Computed values

[r2SCAN+rVV10] cubic Cr (100) on top of orthorhombic In₄Se₃ (010) (remark: this method failed a lab check: work of separation): work of separation = 1.86 J m-2
[r2SCAN+rVV10] cubic Na (110) on top of orthorhombic ScGe (010), fit 4: work of separation = 0.654 J m-2, minimum interfacial distance = 3.03 Å, V_CPD = 0.176 eV
[r2SCAN+rVV10] hexagonal Hf₅Si₃ (0001) on top of trigonal ZrTe₂ (0001): work of separation = 1.69 J m-2, minimum interfacial distance = 2.83 Å, V_CPD = -1.82 eV
[r2SCAN+rVV10] cubic Al (110) on top of orthorhombic Bi₂O₂S (021) (remark: this method failed a lab check: work of separation): work of separation = 1.15 J m-2
[r2SCAN+rVV10] P63mc CdS(11-20) on I-42d ZnCN2(110): work of separation = 0.548 J m-2, minimum interfacial distance = 2.32 Å, interfacial dipole = -0.0528 eV
[r2SCAN+rVV10] rhombohedral KYS₂ (10-14) on top of cubic LiZnP (110): work of separation = 0.768 J m-2, minimum interfacial distance = 2.38 Å, interfacial dipole = -0.666 eV
[r2SCAN+rVV10] P63/mmc Re(0001) on I-42d CuInSe2(101) (remark: this method failed a lab check: work of separation): work of separation = 1.83 J m-2
[r2SCAN+rVV10] tetragonal FeNi (100) on top of cubic MgS (100), fit 2 (remark: this method failed a lab check: work of separation): work of separation = 1.92 J m-2
[r2SCAN+rVV10] Fm-3m CaTe(100) on I-42d CdSnAs2(110): work of separation = 0.508 J m-2, minimum interfacial distance = 2.85 Å, interfacial dipole = -0.931 eV
[r2SCAN+rVV10] Fm-3m Pd(100) on R-3m LaCuO2(01-12) (remark: this method failed a lab check: work of separation): work of separation = 1.52 J m-2
[r2SCAN+rVV10] hexagonal MoTe₂ (0001) on top of tetragonal NbO₂ (100): work of separation = 0.350 J m-2, minimum interfacial distance = 3.26 Å, interfacial dipole = 0.339 eV
[r2SCAN+rVV10] rhombohedral Ba₂NF (01-12) on top of trigonal Nd₂O₃ (0001), fit 4: work of separation = 0.383 J m-2, minimum interfacial distance = 3.02 Å, interfacial dipole = 0.0477 eV
[r2SCAN+rVV10] rhombohedral InSe (0001) on top of orthorhombic Ag₂O₃ (010), fit 2: work of separation = 0.726 J m-2, minimum interfacial distance = 1.78 Å, interfacial dipole = -1.26 eV
[r2SCAN+rVV10] Pbca HfO2(010) on C2/c YNbO4(010): work of separation = 2.72 J m-2, minimum interfacial distance = 2.12 Å, interfacial dipole = 0.658 eV
[r2SCAN+rVV10] cubic Nb (111) on top of monoclinic TiO (001): work of separation = 2.88 J m-2, minimum interfacial distance = 2.14 Å, V_CPD = 1.02 eV
[r2SCAN+rVV10] tetragonal KInTe₂ (110) on top of rhombohedral Tl₂O (0001): work of separation = 0.238 J m-2, minimum interfacial distance = 3.65 Å, interfacial dipole = -0.627 eV